Calculated properties

Q: What does CCSD(T)//ωB97X-D3(BJ) give for the gas-phase dissociative ionization e⁻ + nPrNH2 → nPr + NH2⁺ + 2 e⁻ (parent molecule: propylamine)?
A: The thermodynamic threshold energy at 0 K is 14.71 eV.

Task: estimate the transition-state theory on optB88-vdW//r²SCAN+rVV10 result for butanethiol adsorbed on SiO2 (amorphous, Si-CH3 surface density 4.1/nm²) (1.45 nm² supercell, gas pressure 10 Pa) (remark: not checked against measurements; one patch of a glass that a learned potential made; the slab may have a lower form).
Answer: log10 of the equilibrium fractional coverage by the intact molecule at 250 °C, ignoring reactions -5.8